First-principles data

PdNb2Te6 (space group No. 12), spin-orbit: if heavy by Eliashberg theory (on r²SCAN's linear response, with PBEsol's spin-orbit correction) -> isotropic Eliashberg Tc (r2SCAN, SOC-corrected where applicable) 0.2 K, r2SCAN superconducting critical temperature from the anisotropic Eliashberg equations with any spin–orbit coupling (SOC) correction applied 0.2 K, r2SCAN electron-phonon coupling constant λ including any spin-orbit correction 0.41, logarithmic average phonon frequency ω_log in r2SCAN, including any spin-orbit correction 11.4 meV, r2SCAN electronic specific heat coefficient γ, including any spin-orbit correction 11.36 mJ/(mol K²), clean-limit λL (r2SCAN, SOC-corrected where applicable) 108 nm
Cu6RhMg4P6 (space group No. 229), spin-orbit: if heavy by isotropic Eliashberg theory in r²SCAN -> isotropic Eliashberg Tc (r2SCAN, SOC-corrected where applicable) 0.5 K
TiAl3 (space group I4/mmm) by isotropic Eliashberg theory in r²SCAN -> isotropic Eliashberg Tc (r2SCAN, SOC-corrected where applicable) 0.0 K
RuFe4Si5 (space group No. 166), spin-orbit: if heavy by isotropic Eliashberg theory in r²SCAN -> isotropic Eliashberg Tc (r2SCAN, SOC-corrected where applicable) 0.0 K